DFT results

| Formula | Case | Functional | Remark | Relative stacking energy (reference: AbbA BaaB) [meV per unit cell] | Perpendicular distance between facing atomic planes of neighbouring layers [Å] | Dipole potential step (upper vacuum relative to lower vacuum) [mV] |
|---|---|---|---|---|---|---|
| bilayer of GaSe-type Ga2SeTe (Se-Ga-Ga-Te from the bottom) with its upper layer shifted 7/12 of the cell's long diagonal from AbbA AccA stacking | sites lettered from the bottom, anions in capitals, AbbA BaaB is at 1/3 | r2SCAN+rVV10 | not checked against measurements | 10.06 | 3.489 | 678.1 |